Simulation summary

According to optB86b-vdW, the (101) surface of CaZn4Al2 (I4/mmm) (4.1 Å film) has a work function of 4.6 eV. At the BEEF-vdW level, the Cu3 Ni2 Y2 (100) surface (C2/m, #12) (8.8 Å film) shows a work function of 3.3 eV. At the HSE03 level, P substituting for Se (site 4 of 4) in a sheet of Zr3TaSe8 (4.17% P) shows a work function of 5.1 eV. According to r2SCAN, the (010) surface of TaNb2Mo3 (Amm2) (4.8 Å film) has a work function of 3.7 eV. At the LDA level, the (110) surface of Sc4TiIn5 (P4/mmm) (6.6 Å film) shows a work function of 3.7 eV. At the LDA level, the As2 U1 (100) surface (P4/nmm, #129) (9.8 Å film) shows a work function of 4.0 eV. At the HISS level, the Hf4 O1 (010) surface (Fdd2, #43) (13.9 Å film) shows a work function of 3.4 eV. According to r2SCAN+SOC, the Ga1 Pd2 Rh1 Sc4 (10-10) surface (R-3m, #166) (6.7 Å film) has a work function of 3.4 eV. At the PBEsol level, the Mg2 Pd1 Sc1 (110) surface (F-43m, #216) (7.1 Å film) shows a work function of 3.8 eV. According to r2SCAN, the (001) surface of Ag2Al (P4/nmm) (12.0 Å film) has a work function of 4.6 eV. According to r2SCAN+D3(BJ), the (100) surface of Pt4CuSn (C2/m) (6.6 Å film) has a work function of 5.1 eV. At the N12 level, the Mo2 Ti3 (0001) surface (R-3m, #166) (9.1 Å film) shows a work function of 3.4 eV. At the PBEsol level, a (001)-oriented film of Ca1 Rh1 Sn2 (about 15 Å thick, with Pb for the outermost Sn) shows a work function of 3.8 eV. According to r2SCAN+rVV10, the B2 ScIr (110) surface (Pm-3m, #221) (6.8 Å film) has a work function of 4.3 eV. At the HSE06 level, a (111)-oriented film of Al2 B1 Ir6 (about 9 Å thick (on the ordered crystal's own axes), with In for the outermost Al) shows a work function of 5.1 eV. According to PBEsol, the Cr1 Mn2 Si1 (110) surface (Fm-3m, #225) (7.8 Å film) (remark: doubtful) has a work function of 4.9 eV. At the r2SCAN+rVV10 level, the (100) surface of Zr3Fe (Cmcm) (4.9 Å film) shows a work function of 3.4 eV. According to r2SCAN, the Au1 C2 Nb4 Si1 (11-20) surface (P-6m2, #187) (4.8 Å film) has a work function of 4.0 eV. According to r2SCAN+rVV10, the Co1 Mo5 Ta6 (001) surface (Immm, #71) (6.7 Å film) has a work function of 5.0 eV. According to PBEsol, a (10-10)-oriented film of Ge1 Ni3 Si2 Ti3 (about 10 Å thick (on the ordered crystal's own axes), with Sn for the outermost Si) has a work function of 4.0 eV. According to r2SCAN, the (110) surface of Fe4PdNi5 (Pmmm) (4.1 Å film) has a work function of 4.9 eV. According to MS-PBEl, the Ag1 Pt5 (110) surface (P4/mmm, #123) (7.8 Å film) has a work function of 5.4 eV. According to BEEF-vdW, the Pd1 Sb1 Sr1 (11-20) surface (P63/mmc, #194) (9.0 Å film) has a work function of 4.2 eV. According to HSE06, the C1 Mo1 N2 Nb3 (100) surface (Immm, #71) (4.4 Å film) (remark: doubtful) has a work function of 3.1 eV.